Simulation summary

Within HSE06 on r2SCAN geometries, an O atom (bonded to 3 In and 1 Zn; 3.68 Å from the defect) at an O vacancy (charge +2; the missing O was bonded to 3 In and 1 Ga; nearest metals Ga at 2.1 Å, In at 2.4 Å, In at 2.4 Å, In at 2.6 Å and In at 3.1 Å) in amorphous InGaZnO4 of low density (5.53 g/cm³) (remark: such values missed their lab check; a learned potential made the glass) is found to have an oxygen-17 quadrupolar coupling C_Q of -1.03 MHz.